Computed values

Q: What does DD-RSH-CAM give for interstitial lithium (Li(i)) in monoclinic As2Se3 (P2_1/c) (remark: this charge state isn't settled)?
A: The shortest Li–As bond length, q = -1 is 2.53 Å.

Task: estimate the DFT-HSE06 result for lithium on the aluminum site (LiAl) in AlAs.
Answer: shortest Li–As bond length, q = 0 2.44 Å and magnitude of the Li displacement from its lattice site for defect charge 0 0.09 Å